First-principles data

Compound, Space group, System, Method, Magnetization integrated within the sphere around each topmost Cr atom [μB]
In₂Cr₃O₈, C2/m, "(110) facet, O termination above O and In", DFT (r2SCAN), 1.53